Calculated properties

According to r²SCAN ΔSCF on r²SCAN+rVV10 geometries, a surface Hf atom (bonded to 6 O, and to Cl of the adsorbate; 1.8 Å below the adsorbate-free surface's top heavy atom; one of 2 alike) beside intact adsorbed SiCl4 on hydroxylated monoclinic HfO2(-111) surface (2.3 terminal OH/nm², 2.3 bridging OH/nm²) (coverage 0.76 per nm²) (remark: its lab check passed, but had no case like this; at best metastable, as a reacted form is lower; less sure for a transition metal in a compound) has a core-level Hf 4f7/2 binding-energy shift (relative to the substrate's own line) of 0.06 eV, an initial-state part of the Hf 4f7/2 shift (relative to the substrate's own line) of 0.05 eV and a final-state (screening) part of the Hf 4f7/2 shift (relative to the substrate's own line) of 0.01 eV. At the r²SCAN+rVV10 level, w-GaN:La with La at 16.7% of cation sites ((0001) film at -3% biaxial strain, one quasi-random Ga40La8N48 cell, single domain) (remark: not checked against measurements) shows an elastic constant C11 of 287 GPa, an elastic constant C12 of 161 GPa, an elastic constant C13 of 119 GPa, an elastic constant C33 of 324 GPa and an elastic constant C44 of 57 GPa. According to harmonic transition-state theory on r²SCAN+rVV10//rev-vdW-DF2, CH3CCH(ads) → CH3CC(ads) + H(ads) on the Rh(111) surface (remark: the same calculation in rev-vdW-DF2 missed its lab check on barriers; the slab's lower magnetic state isn't used) has a log10 of the forward rate constant in s⁻¹ (200 °C) of 5.0, a log10 of the forward rate constant in s⁻¹ (300 °C) of 6.5, a log10 of the forward rate constant in s⁻¹ (400 °C) of 7.6, a log10 of the backward rate constant in s⁻¹ (300 °C, per site at unit coverages) of 6.9 and a log10 of the reaction probability per collision from the gas (300 °C) of 0.0. According to transition-state theory on CCSD(T)//PBE0-D3(BJ), the gas-phase reaction GeMe3(nBu) → GeHMe3 + C4H8 (C4H8: 1-butene) (remark: not checked against measurements) has a log10 of the high-pressure rate constant in s⁻¹ (200 °C) of -29.0, a log10 of the high-pressure rate constant in s⁻¹ (300 °C) of -21.5 and a log10 of the high-pressure rate constant in s⁻¹ (400 °C) of -16.3. According to HSE06-D3(BJ)//r²SCAN+rVV10, the reaction Fe* + 3 Hacac(g) → Fe vacancy holding 3 H + Fe(acac)3(g) at a top Fe atom (originally bonded to 5 O) on α-Fe2O3 (01-12), clean surface (1.35 nm² cell) (remark: r2SCAN+rVV10 missed its lab check on which materials etch; another spin state is close in energy) has an overall reaction energy per atom removed of -1.62 eV. According to LAK on r²SCAN geometries, an O atom (neighbours Ga at 1.85 Å (which has 4 O), In at 2.11 Å (5 O), In at 2.13 Å (5 O); 2.42 Å from the defect) at an O vacancy (charge +2; the missing O was bonded to 1 In, 1 Ga and 2 Zn; nearest metals Ga at 2.2 Å, In at 2.4 Å, Zn at 2.7 Å, Zn at 2.9 Å and Ga at 3.3 Å) in melt-quenched amorphous InGaZnO4 (quench rate 270 K/ps) (remark: such values missed their lab check; a learned potential made the glass) has a quadrupole coupling C_Q of ¹⁷O of 6.20 MHz and a field-gradient asymmetry η of 0.38. At the r²SCAN+rVV10 level, the etch step Br2(g) → Br (on 1 Al) + Br (on 1 O) (Br2 breaking its Br-Br bond) on pristine (0001) facet of α-Al2O3 (1.37 nm² cell) (remark: not checked against measurements) shows an adsorption energy before reaction (negative if bound) of -0.78 eV and a reaction energy (from the separated reactants to the product) of -0.62 eV. At the G₀W₀@r²SCAN + r²SCAN relaxation energies level, an arsenic-for-silicon substitution in alpha-silicon nitride (on the 6c site with 4 N neighbours at a mean 1.74 Å) (remark: the host's gap may be too narrow; not converged with the cell's size; not checked against measurements) shows a transition level above valence band (+1/-1) of 3.72 eV.